Simulation summary

When molybdenum(IV) telluride (No. 187) is calculated with DFT-LDA (remark: doubtful: it includes the strain energy of another functional's geometry), the energy relative to the 2H phase is 10.89 meV/atom.